First-principles data

We ran GGA-PBEsol on Ti3NbCo12 [Cmmm] (-2.25% biaxial strain in the (010) plane) and found that its calculated energy band gap is 0.00 eV.